HSEsol run on Al2Se3 in P21 finished: calculated band gap = 2.92 eV [experiment: Al2Se3 (wurtzite, P63mc): band gap = 3.1 eV (298 K)]
r2SCAN run on La3Pt2Sn3 in P-6 finished: cell volume per atom = 26.6 Å^3/atom
r2SCAN run on Tm-Ag-Zn compound TmAg₄Zn in Cmc2₁ finished: ΔHf = -0.21 eV atom⁻¹
r2SCAN run on NaMgZr₂F₁₁ (sodium magnesium zirconium fluoride) in C2/m finished: mass density = 3.46 g cm⁻³, atomisation energy per atom = 5.48 eV atom⁻¹
r²SCAN+U+rVV10 run on Rb₂MnTiCl₆ (rubidium manganese titanium chloride) in Pmma finished: largest local moment = 4.45 Bohr magnetons, magnetization = 0.00 T, energy of the lowest non-ferromagnetic order relative to the ferromagnetic state = -84 meV per magnetic atom
r2SCAN run on Lu-Pb compound LuPb₃ in Pm3̄m finished: DOS(EF)/(mean DOS on the fuller side) = 1.07, average electronic DOS on the fuller side of EF = 0.59 per eV per atom
r²SCAN+U fit to orders, mean field run on NaMnCrBr6 in F-43m, transition: Curie finished: TC^MFA (total-energy mapping) = 376 K
r2SCAN run on copper metasilicate (CuSiO₃) in Pmma finished: largest local moment = 0.71 Bohr magnetons, magnetization = 0.00 T, energy of the lowest non-ferromagnetic order relative to the ferromagnetic state = -3 meV per magnetic atom
PBE run on Eu₂Ni₃Si₅ (europium nickel silicide) in Ibam finished: largest local moment = 6.53 Bohr magnetons, magnetization = 0.00 T, unsigned degree of spin polarisation at EF = 0.0 %, energy of the lowest non-ferromagnetic order relative to the ferromagnetic state = -14 meV per magnetic atom
r2SCAN run on Li₂EuNb₂O₇ (lithium europium niobium oxide) in I4/mmm finished: mass density = 5.45 g cm⁻³, ΔE vs. competing phases = 1 meV/atom, atomisation energy per atom = 6.09 eV atom⁻¹, total DOS at the Fermi energy = 0.37 per eV per atom
r²SCAN+rVV10 run on K₂CrP₂ (potassium chromium phosphide) in Ibam finished: ΔHf = -0.49 eV atom⁻¹
HSEsol run on ordered Mg₀.₈Cd₀.₂S in C2/m finished: calculated band gap = 2.96 eV